Computed values

tetragonal Hf-Zr-Ir-Zn compound HfZrIr4Zn2 in P4/mmm, No. 123, neutral antisite hafnium on the zirconium sublattice, 32-atom simulation cell, with respect to the elemental phases by r2SCAN+SOC → formation energy -0.30 eV
orthorhombic indium aluminum antimonide In5Al2Sb7 in Imm2, No. 44, neutral antimony vacancy defect (site 2 of 4), 28-atom simulation cell, with respect to the elemental phases by BLYP (remark: doubtful: it includes the strain energy of another functional's geometry) → formation energy 2.07 eV
monoclinic hafnium tungsten oxide Hf3WO8 in P2, No. 3, neutral hafnium vacancy defect (site 1 of 3), 24-atom simulation cell, with respect to the elemental phases by r2SCAN (remark: doubtful) → formation energy 3.45 eV
HgZn3Te4 in Pmm2, neutral F interstitial, 32-atom cell, from the pure elements by SOGGA (remark: doubtful: it includes the strain energy of another functional's geometry) → formation energy -1.92 eV